Computed values

According to r2SCAN, W2CuAl5 (P4/mmm) has a rigidity modulus of 118 GPa, an elastic modulus of 286 GPa, a ν of 0.22, a crystal density of 8.12 g/cm^3, a bulk modulus −V(∂P/∂V) of 168 GPa and a universal elastic anisotropy (A_U) of 0.54.
At the r2SCAN level, Pd12InBi3 (P4/mmm) shows an imaginary part of the interband dielectric function at 3 eV of 12 and an imaginary part of the interband dielectric function at 5 eV of 6.8.
At the r2SCAN level, Pd8GaAl2 (Immm) shows an unscreened Drude ħω_p of 4.62 eV, a smallest principal Drude plasma energy ħω_p of 4.11 eV, a negative of the ratio of the real to the imaginary part of the permittivity at 633 nm of 0.35, a solar absorptivity of the opaque material of 35 %, a T_lum (film thickness 10 nm) of 23 % and a hyperbolic bandwidth of 0.00 eV.
According to r2SCAN, TaVB (Pnma) has a D(E_F) with spin-orbit interaction of 0.55 per eV per atom and a cohesive energy per atom with spin-orbit coupling (SOC) of 6.76 eV/atom.
At the r²SCAN+rVV10 level, RbSrAsS4 (P21/m) shows an n-type DOS effective mass of 0.97 m₀, an effective density of states in the conduction band at 300 K of 2.4e+19 per cm³, an energy offset of the second conduction band from the first of 0.25 eV, a hole effective mass m_p* of 1.1 m₀, a valence-band density-of-states effective mass of 3.4 m₀ and a N_v at 300 K of 1.6e+20 per cm³.
According to r2SCAN, Y3Ga5HfO14 (P321) has a Hf 5d orbital occupancy per atom of 1.7, a VBM-referenced center of mass of the occupied Hf 5d partial DOS of -2.94 eV, an O 2p orbital occupancy per atom of 5.0 and a VBM-referenced center of mass of the occupied O 2p partial DOS of -1.83 eV.
According to r2SCAN, Mg4Au5In (P4/mmm) has a D(E_F) with spin-orbit interaction of 0.27 per eV per atom.
At the r2SCAN level, SrPt2In (Pmma) shows a Bader partial charge averaged over Sr sites of 1.39 e, a Bader partial charge averaged over Pt sites of -0.70 e and a Bader partial charge averaged over In sites of 0.02 e.
According to r2SCAN, YPdGe3 (P2/m) has a R at λ = 450 nm of 52 %, a R at λ = 550 nm of 52 %, a R at λ = 633 nm of 54 % and a R at λ = 650 nm of 54 %.
At the r2SCAN level, Pd2PtAg2 (R-3m) shows a R at λ = 450 nm of 62 %, a R at λ = 550 nm of 66 %, a R at λ = 633 nm of 71 % and a R at λ = 650 nm of 72 %.
According to r²SCAN+rVV10, RbTlSiTe2S (C2/m) has an effective mass of electrons of 0.76 m₀.
According to r2SCAN, Sc3IrZn2 (Cmmm) has an ε_1 at 633 nm of -1.6 and an Im(ε) at 633 nm of 17.
According to r²SCAN+rVV10, CrGeSe3 (P21/m) has a Bader partial charge averaged over Cr sites of 1.23 e, a Bader partial charge averaged over Ge sites of 0.85 e and a Bader partial charge averaged over Se sites of -0.70 e.
According to r2SCAN, CeCoGe2 (Cmcm) has a mean atomic volume of 18.5 A^3/atom.
According to r2SCAN, Y4NiBi (P21/m) has a total spin magnetization with SOC of 0.72 μB per formula unit.
According to r2SCAN, Sc6GeAs2S3 (C2/m) has an imaginary part of the interband dielectric function at 0.5 eV of 2.6, an imaginary part of the interband dielectric function at 0.75 eV of 3.1, an imaginary part of the interband dielectric function at 1 eV of 4.3, an imaginary part of the interband dielectric function at 1.25 eV of 5.6, an imaginary part of the interband dielectric function at 1.5 eV of 6.7 and an imaginary part of the interband dielectric function at 2 eV of 9.7.
At the HSE06 level, C7H8BNO2 (P212121) shows a calculated band gap of 4.67 eV.
At the r2SCAN level, Y2PdGa2 (C2/m) shows a ρλ figure of merit along the worst transport axis of 54.3 ×10⁻¹⁶ Ω m².
At the r²SCAN+rVV10 level, C12H8Ag2N4 (C2/c) shows a bulk modulus B of 38 GPa.
According to r2SCAN, NbRh6Pt2 (C2/m) has a smallest rhodium–rhodium separation d_min of 2.65 Å, a first-neighbor distance r(Rh–Pt) of 2.70 Å and a first-neighbor distance r(Nb–Rh) of 2.71 Å.
At the r²SCAN+U level, Zn3Al4Cr2O12 (C2/m) shows a ratio of bulk modulus to shear modulus of 2.05, a compressional wave velocity of 8.37 km/s, a sound velocity v_T (shear mode) of 4.55 km/s, a Debye velocity of 5.08 km/s, a Debye temperature θ_D of 709 K and a minimum lattice thermal conductivity of 2.1 W/m-K.
At the r2SCAN level, LaRuSi (P4/nmm) shows a La-5d N(E_F) per eV per La atom of 1.20, a La-4f N(E_F) per eV per La atom of 0.080, a Ru-4d N(E_F) per eV per Ru atom of 0.45 and a Si-3p N(E_F) per eV per Si atom of 0.25.
At the r2SCAN level, CoV2S4 (C2/m) shows a magnetization of 0.10 T and a spin polarization at the Fermi level of 100 %.
According to r²SCAN+rVV10, RbScIn2Br6 (R-3) has a formation energy of -1.46 eV/atom.
At the r2SCAN level, Ag13Ga5 (Pm) shows a formation energy of -0.01 eV/atom.
According to r2SCAN, Ta2AuAl3 (P63/mmc) (remark: metallic, and in good metals electrons carry most of the heat) has a ratio of bulk modulus to shear modulus of 1.60, a compressional wave velocity of 5.40 km/s, a sound velocity v_T (shear mode) of 3.15 km/s, a Debye velocity of 3.50 km/s, a Debye temperature θ_D of 415 K and a minimum lattice thermal conductivity of 1.0 W/m-K.
At the r2SCAN level, K2Ge(IO3)6 (R-3) shows a K 3p orbital occupancy per atom of 6.0, a VBM-referenced center of mass of the occupied K 3p partial DOS of -10.79 eV, a Ge 4s orbital occupancy per atom of 0.6, a VBM-referenced center of mass of the occupied Ge 4s partial DOS of -8.37 eV, a Ge 4p orbital occupancy per atom of 1.0 and a VBM-referenced center of mass of the occupied Ge 4p partial DOS of -5.38 eV.
At the r2SCAN level, KYF4 (P31) shows an elastic constant C11 of 95.4 GPa, an elastic constant C12 of 36.3 GPa, an elastic constant C13 of 34.3 GPa, an elastic constant C33 of 94.0 GPa, an elastic constant C44 of 22.4 GPa and an elastic constant C14 of 4.1 GPa.
At the r2SCAN level, UAl3C3 (P63/mmc) shows a magnetic moment per atom of 0.00 μ_B/atom.
At the r²SCAN+rVV10 level, Zr2PTe2 (R-3m) shows an electric field gradient V_zz at Te of -4.42 ×10²¹ V/m² and a Te-site field-gradient asymmetry parameter of 0.00.
According to r2SCAN, IrAuZn2 (P4/mmm) has an absorptive part ε_2 of the interband dielectric function averaged from 800 to 2500 nm of 29.
According to r²SCAN+rVV10, BaYAuSeS2 (Cmcm) has a first-neighbor distance r(Au–S) of 2.46 Å, a first-neighbor distance r(Au–Se) of 2.67 Å, a first-neighbor distance r(Y–S) of 2.81 Å and a first-neighbor distance r(Ba–Se) of 3.18 Å.